Calculated properties

According to r²SCAN, Ge(111)/Y3Ge5(0001) heterointerface with Ga atoms occupying Ge sites (impurity sheet density 1.2×10¹⁴ cm⁻²) (remark: the Fermi level reaches a band edge; an idealized interface; this method failed its lab check) has a ΔSBH for electrons (doped − undoped) of 0.16 eV.

At the r²SCAN level, O impurity at the As site of the TiN(001)/In0.5Ga0.5As(001) heterointerface (impurity sheet density 1.44×10¹⁴ cm⁻²) (remark: the Fermi level reaches a band edge; an idealized interface; this method failed its lab check on Si and Ge) shows a ΔSBH for electrons (doped − undoped) of -0.25 eV.

According to HSE06, Si(001)/ZrSi2(010) heterointerface with C atoms occupying Si sites (impurity sheet density 1.69×10¹⁴ cm⁻²) (remark: another sort of site lies lower; a lone dopant may differ; an idealized interface; the same calculation in r2SCAN failed its lab check) has a ΔSBH for electrons (doped − undoped) of 0.13 eV.

According to r²SCAN, N in place of C at the interface of Ti(0001) on 4H-SiC(0001) (0.76×10¹⁴ per cm²) (remark: carriers limit the shift; an idealized interface; this method failed its lab check on Si and Ge) has a ΔSBH for electrons (doped − undoped) of -0.08 eV.

At the HSE06 level, WSi2(110)/Si(111) interface with interstitial H (impurity sheet density 1.95×10¹⁴ cm⁻²) (remark: another sort of site lies lower; a nearly equal site gives another shift; a lone dopant may differ; an idealized interface; the same calculation in r2SCAN failed its lab check) shows a ΔSBH for electrons (doped − undoped) of -0.22 eV.

At the HSE06 level, aluminum contact on silicon, Al(001)/Si(001), with selenium replacing silicon at the interface (impurity sheet density 1.69×10¹⁴ cm⁻²) (remark: an idealized interface; the same calculation in r2SCAN failed its lab check) shows a ΔSBH for electrons (doped − undoped) of -0.45 eV.

At the r²SCAN level, Si(001)/TiSi(111) heterointerface with In atoms occupying Si sites (impurity sheet density 0.56×10¹⁴ cm⁻²) (remark: a nearly equal site gives another shift; an idealized interface; this method failed its lab check) shows a ΔSBH for electrons (doped − undoped) of 0.08 eV.

According to HSE06, H as an interstitial at the interface of CoSi2(111) on Si(111), type B (1.95×10¹⁴ per cm²) (remark: a lone dopant may differ; an idealized interface; the same calculation in r2SCAN failed its lab check) has a ΔSBH for electrons (doped − undoped) of 0.23 eV.

At the HSE06 level, substitutional Zr on the Pt site at the PtSi(110)/Si0.5Ge0.5(111) interface (impurity sheet density 1.25×10¹⁴ cm⁻²) (remark: another sort of site lies lower; the Fermi level reaches a band edge; an idealized interface; the same calculation in r2SCAN failed its lab check) shows a ΔSBH for electrons (doped − undoped) of -0.11 eV.

According to r²SCAN, substitutional Si on the Ga site at the TiN(111)/GaN(10-10) interface (impurity sheet density 3.03×10¹⁴ cm⁻²) (remark: another sort of site lies lower; a lone dopant may differ; an idealized interface; this method failed its lab check on Si and Ge) has a ΔSBH for electrons (doped − undoped) of -0.26 eV.

At the r²SCAN level, N_Si at the C54-TiSi2(311)/Si(111) interface (impurity sheet density 1.3×10¹⁴ cm⁻²) (remark: another sort of site lies lower; an idealized interface; this method failed its lab check) shows a ΔSBH for electrons (doped − undoped) of -0.05 eV.

At the r²SCAN level, PtSi(001)/Si(001) interface with S substituted for Si (impurity sheet density 0.84×10¹⁴ cm⁻²) (remark: another sort of site lies lower; the Fermi level reaches a band edge; an idealized interface; this method failed its lab check) shows a ΔSBH for electrons (doped − undoped) of -0.31 eV.

At the r²SCAN level, Si(001)/ScSi(010) heterointerface with C atoms occupying Si sites (impurity sheet density 0.42×10¹⁴ cm⁻²) (remark: another sort of site lies lower; the Fermi level reaches a band edge; an idealized interface; this method failed its lab check) shows a ΔSBH for electrons (doped − undoped) of 0.02 eV.

At the HSE06 level, Ge(001)/NiGe(212) heterointerface with As atoms occupying Ge sites (impurity sheet density 1.55×10¹⁴ cm⁻²) (remark: a coarse k-mesh; an idealized interface; the same calculation in r2SCAN failed its lab check) shows a ΔSBH for electrons (doped − undoped) of -0.13 eV.

At the r²SCAN level, TiN(001)//In0.5Ga0.5As(001) interface, Ge on Ga/In site (impurity sheet density 1.44×10¹⁴ cm⁻²) (remark: the Fermi level reaches a band edge; an idealized interface; this method failed its lab check on Si and Ge) shows a ΔSBH for electrons (doped − undoped) of -0.13 eV.

According to r²SCAN, Co_Ti substitutional defect at the Si(001)/C49-TiSi2(010) interface (impurity sheet density 1.69×10¹⁴ cm⁻²) (remark: another sort of site lies lower; a lone dopant may differ; an idealized interface; this method failed its lab check) has a ΔSBH for electrons (doped − undoped) of 0.04 eV.